According to r2SCAN, of the electrons alone, at long wavelengths, Sr5Au2O8 (space group I4/mmm, No. 139) has an optical refractive index of 2.070 and a birefringence δ of 0.152.
At the r²SCAN level, ScTeI (space group Pmmn, No. 59) shows an electron density-of-states effective mass of 1.65 m_e, an electron effective mass in the lightest direction of 0.61 m_e, a largest principal value of the conduction-band effective mass tensor of 1.77 m_e, a splitting between the lowest and next conduction bands at the conduction band minimum of 0.00 eV, a hole DOS mass of 0.77 m_e and a hole effective mass in the lightest direction of 0.20 m_e.
At the isotropic Eliashberg theory in PBEsol level, Nb3TcH8 (space group Pm-3m, No. 221) shows an isotropic Eliashberg Tc of 0.7 K.
At the r²SCAN level, LiCa4B3N6 (space group Im-3m, No. 229) (remark: without LO-TO splitting) shows an ω_max(Γ) of 1762 cm⁻¹.
According to r²SCAN, RbNaBr2 (space group R-3m, No. 166) has a ρ_calc of 3.35 g/cc, an energy relative to the most stable decomposition products of 29 meV per atom and a cohesion energy of 2.99 eV per atom.
According to r²SCAN, RbScF4 (space group P4/mmm, No. 123) has a ρ_calc of 3.17 g/cc.
According to r²SCAN, NaInBi2 (space group P4/mmm, No. 123) has a ΔEf of -0.16 eV per atom.
According to HSE06, Pb2SnCl6 (space group Pnma, No. 62) has a computed band gap of 4.23 eV.